First-principles data

* CsMg2InF6 [Fm-3m]: r²SCAN+rVV10 formation energy from the elements -3.25 eV atom⁻¹
* Na1 Nb1 O6 W1 [No. 146], start: r²SCAN: GW (G0W0@r²SCAN) theoretical electronic band gap 3.98 eV
* SrIrGe3 [I4mm]: r²SCAN net magnetic moment μ 0.00 Bohr magnetons per atom
* Cu2 Li1 Lu1 P2 [No. 164]: r²SCAN net magnetic moment μ 0.00 Bohr magnetons per atom